Simulation summary

[r2SCAN+rVV10] clean Si(111)-2×2 with adatoms, band of the rock of CH3 bonded to Si (mixed with the wag of SiH2 bonded to C and Si; 2 modes per cell) at the reacting site after the step SiH3CH3(g) → SiH2CH3* + H* (at an adatom and the nearest rest atom (bare Si and bare Si)), 1.5 nm² supercell (remark: not checked against measurements; this method's intensities are noisy on Si and Ge, and weak ones by twofold or more; the product may have lower forms): infrared band strength per cell for out-of-plane polarisation = 76 km/mol
[CCSD(T)//PBE0-D3(BJ)] gas-phase reaction AlH3 + H2O → AlH2(OH) + H2 (remark: not checked against measurements; the reactants first form a complex; the barrier from the reactants' complex may be much higher): one-step enthalpic barrier at 298 K, measured from the isolated reactants = -19.3 kJ mol⁻¹
[LC-ωPBE-D3(BJ)/SMD//B3LYP-D4] splitting of the Si–Si bond of the SiGe model cluster SiH₂(OH)-Si(GeH₃)₃ on reaction with the F⁻ anion under aqueous conditions, 3 additional explicit water molecules, 1 M etchant, associative mechanism (remark: this method missed its lab check): ΔG of the reactant complex vs. separated reactants (25 °C) = 30.7 kJ mol⁻¹, G_rel of the 1st TS (forming Si–F bond, 25 °C, zero at separated reactants) = 49.0 kJ mol⁻¹, ΔG for forming the first intermediate, an adduct, from the separate reactants at 25 °C = 38.0 kJ mol⁻¹, ΔG of the second intermediate vs. separated reactants (bond broken, new group bound to the center, 25 °C) = 48.1 kJ mol⁻¹, free energy of the H-transfer transition state TS3 relative to the isolated reactants at 25 °C = 52.4 kJ mol⁻¹, G_rel of the product complex (25 °C, reference: infinitely separated reactants) = -31.4 kJ mol⁻¹
[ωB97X-D3(BJ)] gaseous TiH2Cl⁻, triplet, anion of: chlorodihydridotitanium: Ti–H interatomic distance (central atom to ligand) = 1.849 Å, Ti–Cl distance = 2.371 Å, bond angle ∠(Cl–Ti–H) = 125 deg, angle subtended at Ti by two H atoms = 110 deg